DFT results

1. gas-phase reaction InBr3 + HF → InFBr2 + HBr: ωB97M-V magnitude of the transition state's imaginary frequency 149 cm-1, F-H distance in the transition state (breaking bond) 1.596 Å, In-Br distance in the transition state (breaking bond) 2.822 Å, Br-H distance in the transition state (forming bond) 1.487 Å, In-F distance in the transition state (forming bond) 2.013 Å
2. the gas-phase reaction Ga(tBu)3 → GaH(tBu)2 + Me2C=CH2: PBE0-D3(BJ) magnitude of the transition state's imaginary frequency 793 cm-1, C-H distance in the transition state (breaking bond) 1.683 Å, Ga-C distance in the transition state (breaking bond) 2.215 Å, Ga-H distance in the transition state (forming bond) 1.673 Å
3. gas-phase reaction Ti(OiPr)4 + H2 → TiH(OiPr)3 + iPrOH: PBE0-D3(BJ) magnitude of the transition state's imaginary frequency 1113 cm-1, H-H distance in the transition state (breaking bond) 1.014 Å, Ti-O distance in the transition state (breaking bond) 2.029 Å, O-H distance in the transition state (forming bond) 1.229 Å, Ti-H distance in the transition state (forming bond) 1.946 Å
4. gas-phase reaction SiH2(CH3)2 → Si(CH3)2 + H2: PBE0-D3(BJ) magnitude of the transition state's imaginary frequency 979 cm-1, shortest Si-H distance in the transition state (breaking bond) 1.544 Å, longest Si-H distance in the transition state (breaking bond) 1.693 Å, H-H distance in the transition state (forming bond) 1.049 Å
5. gas-phase reaction Si(vinyl)Cl3 → SiHCl3 + C2H2: PBE0-D3(BJ) magnitude of the transition state's imaginary frequency 666 cm-1, C-H distance in the transition state (breaking bond) 1.648 Å, Si-C distance in the transition state (breaking bond) 2.080 Å, Si-H distance in the transition state (forming bond) 1.539 Å
6. the gas-phase reaction TaMe5 + NH3 → TaMe4(NH2) + CH4: PBE0-D3(BJ) magnitude of the transition state's imaginary frequency 1324 cm-1, N-H distance in the transition state (breaking bond) 1.319 Å, Ta-C distance in the transition state (breaking bond) 2.468 Å, C-H distance in the transition state (forming bond) 1.385 Å, Ta-N distance in the transition state (forming bond) 2.167 Å
7. gas-phase reaction SiH4 → SiH2 + H2: PBE0-D3(BJ) magnitude of the transition state's imaginary frequency 1111 cm-1, shortest Si-H distance in the transition state (breaking bond) 1.524 Å, longest Si-H distance in the transition state (breaking bond) 1.636 Å, H-H distance in the transition state (forming bond) 1.157 Å
8. gas-phase reaction Y(OEt)3 + H2O → Y(OH)(OEt)2 + EtOH: PBE0-D3(BJ) magnitude of the transition state's imaginary frequency 821 cm-1, O-H distance in the transition state (breaking bond) 1.201 Å, Y-O distance in the transition state (breaking bond) 2.232 Å, O-H distance in the transition state (forming bond) 1.228 Å, Y-O distance in the transition state (forming bond) 2.272 Å
9. gas-phase reaction Sn(iPr)(NMe2)3 + NH3 → Sn(NH2)(NMe2)3 + C3H8: PBE0-D3(BJ) magnitude of the transition state's imaginary frequency 1467 cm-1, N-H distance in the transition state (breaking bond) 1.238 Å, Sn-C distance in the transition state (breaking bond) 2.614 Å, C-H distance in the transition state (forming bond) 1.462 Å, Sn-N distance in the transition state (forming bond) 2.198 Å
10. gas-phase reaction TiCp2Cl2 + H2O → TiCp2Cl(OH) + HCl: PBE0-D3(BJ) magnitude of the transition state's imaginary frequency 121 cm-1, O-H distance in the transition state (breaking bond) 1.043 Å, Ti-Cl distance in the transition state (breaking bond) 3.117 Å, Cl-H distance in the transition state (forming bond) 1.742 Å, Ti-O distance in the transition state (forming bond) 2.199 Å
11. gas-phase reaction AlH2(tBu) → AlH + isobutane: PBE0-D3(BJ) magnitude of the transition state's imaginary frequency 850 cm-1, Al-H distance in the transition state (breaking bond) 1.589 Å, Al-C distance in the transition state (breaking bond) 2.405 Å, C-H distance in the transition state (forming bond) 1.866 Å
12. the gas-phase reaction WCp2H2 + H2O → WCp2H(OH) + H2: PBE0-D3(BJ) magnitude of the transition state's imaginary frequency 705 cm-1, O-H distance in the transition state (breaking bond) 1.479 Å, W-H distance in the transition state (breaking bond) 1.879 Å, H-H distance in the transition state (forming bond) 0.898 Å, W-O distance in the transition state (forming bond) 2.108 Å
13. gas-phase reaction Ru(EtCp)(dmpd) + H2O → Ru(EtCp)(OH) + Hdmpd, dmpd: 2,4-dimethylpentadienyl: PBE0-D3(BJ) magnitude of the transition state's imaginary frequency 1185 cm-1, O-H distance in the transition state (breaking bond) 1.251 Å, Ru-C distance in the transition state (breaking bond) 3.392 Å, C-H distance in the transition state (forming bond) 1.346 Å, Ru-O distance in the transition state (forming bond) 2.097 Å
14. gas-phase reaction Ta(NtBu)Et3 → Ta(NtBu)HEt2 + C2H4: PBE0-D3(BJ) magnitude of the transition state's imaginary frequency 121 cm-1, C-H distance in the transition state (breaking bond) 1.931 Å, Ta-C distance in the transition state (breaking bond) 2.525 Å, Ta-H distance in the transition state (forming bond) 1.813 Å
15. gas-phase reaction WO2I2 + SiH4 → WO2HI + SiH3I: PBE0-D3(BJ) magnitude of the transition state's imaginary frequency 273 cm-1, Si-H distance in the transition state (breaking bond) 1.705 Å, W-I distance in the transition state (breaking bond) 2.844 Å, W-H distance in the transition state (forming bond) 1.799 Å, I-Si distance in the transition state (forming bond) 2.806 Å
16. gas-phase reaction IrF5 + SiH4 → IrHF4 + SiH3F: PBE0-D3(BJ) magnitude of the transition state's imaginary frequency 170 cm-1, Si-H distance in the transition state (breaking bond) 1.772 Å, Ir-F distance in the transition state (breaking bond) 1.970 Å, Ir-H distance in the transition state (forming bond) 1.666 Å, F-Si distance in the transition state (forming bond) 2.047 Å
17. gas-phase reaction Mo(NtBu)2(NMe2)2 + SiH4 → Mo(NtBu)2H(NMe2) + SiH3(NMe2): ωB97M-V magnitude of the transition state's imaginary frequency 226 cm-1, Si-H distance in the transition state (breaking bond) 1.684 Å, Mo-N distance in the transition state (breaking bond) 2.199 Å, Mo-H distance in the transition state (forming bond) 1.972 Å, N-Si distance in the transition state (forming bond) 1.927 Å
18. gas-phase reaction Al(N(CH3)2)2F → AlH(N(CH3)2)F + CH3NCH2: PBE0-D3(BJ) magnitude of the transition state's imaginary frequency 555 cm-1, C-H distance in the transition state (breaking bond) 1.744 Å, Al-N distance in the transition state (breaking bond) 1.957 Å, Al-H distance in the transition state (forming bond) 1.71 Å
19. gas-phase reaction SnF4 + NH3 → SnF3(NH2) + HF: PBE0-D3(BJ) magnitude of the transition state's imaginary frequency 330 cm-1, N-H distance in the transition state (breaking bond) 1.403 Å, Sn-F distance in the transition state (breaking bond) 2.288 Å, F-H distance in the transition state (forming bond) 1.065 Å, Sn-N distance in the transition state (forming bond) 2.069 Å
20. gas-phase reaction Mo(NtBu)2(Me-amd)2 + NH3 → Mo(NtBu)2(NH2)(Me-amd) + HMe-amd, Me-amd: N,N'-dimethylacetamidinato: ωB97M-V magnitude of the transition state's imaginary frequency 719 cm-1, N-H distance in the transition state (breaking bond) 1.414 Å, Mo-N distance in the transition state (breaking bond) 3.292 Å, N-H distance in the transition state (forming bond) 1.173 Å, Mo-N distance in the transition state (forming bond) 2.212 Å
21. gas-phase reaction BiPh3 + H2O → BiPh2(OH) + C6H6: PBE0-D3(BJ) magnitude of the transition state's imaginary frequency 1059 cm-1, O-H distance in the transition state (breaking bond) 1.344 Å, Bi-C distance in the transition state (breaking bond) 2.543 Å, C-H distance in the transition state (forming bond) 1.269 Å, Bi-O distance in the transition state (forming bond) 2.485 Å
22. gas-phase reaction Mo(NtBu)2(NMe2)2 + HF → Mo(NtBu)2F(NMe2) + HNMe2: PBE0-D3(BJ) magnitude of the transition state's imaginary frequency 419 cm-1, F-H distance in the transition state (breaking bond) 1.175 Å, Mo-N distance in the transition state (breaking bond) 2.125 Å, N-H distance in the transition state (forming bond) 1.232 Å, Mo-F distance in the transition state (forming bond) 2.628 Å
23. gas-phase reaction SiHMe(OEt)2 + NH3 → SiHMe(NH2)(OEt) + EtOH: PBE0-D3(BJ) magnitude of the transition state's imaginary frequency 1100 cm-1, N-H distance in the transition state (breaking bond) 1.232 Å, Si-O distance in the transition state (breaking bond) 2.027 Å, O-H distance in the transition state (forming bond) 1.249 Å, Si-N distance in the transition state (forming bond) 1.858 Å
24. gas-phase reaction SiH2Br2 → SiHBr + HBr: ωB97M-V magnitude of the transition state's imaginary frequency 718 cm-1, Si-H distance in the transition state (breaking bond) 1.708 Å, Si-Br distance in the transition state (breaking bond) 2.721 Å, Br-H distance in the transition state (forming bond) 1.630 Å
25. gas-phase reaction Sc(iPr-amd)3 + H2O → Sc(OH)(iPr-amd)2 + HiPr-amd, iPr-amd: N,N'-diisopropylacetamidinato: ωB97M-V magnitude of the transition state's imaginary frequency 150 cm-1, O-H distance in the transition state (breaking bond) 1.088 Å, Sc-N distance in the transition state (breaking bond) 2.919 Å, N-H distance in the transition state (forming bond) 1.428 Å, Sc-O distance in the transition state (forming bond) 2.203 Å
26. the gas-phase reaction InMe2(NHiPr) → InHMe2 + HN=CMe2: PBE0-D3(BJ) magnitude of the transition state's imaginary frequency 711 cm-1, C-H distance in the transition state (breaking bond) 1.680 Å, In-N distance in the transition state (breaking bond) 2.281 Å, In-H distance in the transition state (forming bond) 1.900 Å
27. gas-phase reaction BiH2Ph → BiH + C6H6: PBE0-D3(BJ) magnitude of the transition state's imaginary frequency 987 cm-1, Bi-H distance in the transition state (breaking bond) 1.867 Å, Bi-C distance in the transition state (breaking bond) 2.351 Å, C-H distance in the transition state (forming bond) 1.489 Å
28. gas-phase reaction CH3NH2 → CH2NH + H2: PBE0-D3(BJ) magnitude of the transition state's imaginary frequency 2140 cm-1, C-H distance in the transition state (breaking bond) 1.494 Å, N-H distance in the transition state (breaking bond) 1.488 Å, H-H distance in the transition state (forming bond) 1.044 Å
29. the gas-phase reaction Ti(OtBu)4 + H2O → Ti(OH)(OtBu)3 + tBuOH: PBE0-D3(BJ) magnitude of the transition state's imaginary frequency 649 cm-1, O-H distance in the transition state (breaking bond) 1.294 Å, Ti-O distance in the transition state (breaking bond) 2.061 Å, O-H distance in the transition state (forming bond) 1.120 Å, Ti-O distance in the transition state (forming bond) 2.115 Å
30. gas-phase reaction MoHCl3(NCMe)2 → MoCl2(NCMe)2 + HCl, NCMe: acetonitrile: PBE0-D3(BJ) magnitude of the transition state's imaginary frequency 55 cm-1, Mo-H distance in the transition state (breaking bond) 2.016 Å, Mo-Cl distance in the transition state (breaking bond) 3.307 Å, Cl-H distance in the transition state (forming bond) 1.410 Å
31. gas-phase reaction Li(OtBu) → Li(OH) + Me2C=CH2: PBE0-D3(BJ) magnitude of the transition state's imaginary frequency 1229 cm-1, C-H distance in the transition state (breaking bond) 1.601 Å, O-C distance in the transition state (breaking bond) 1.510 Å, O-H distance in the transition state (forming bond) 1.113 Å
32. gas-phase reaction Sn(OMe)4 + H2O → Sn(OH)(OMe)3 + MeOH: PBE0-D3(BJ) magnitude of the transition state's imaginary frequency 906 cm-1, O-H distance in the transition state (breaking bond) 1.244 Å, Sn-O distance in the transition state (breaking bond) 2.101 Å, O-H distance in the transition state (forming bond) 1.177 Å, Sn-O distance in the transition state (forming bond) 2.150 Å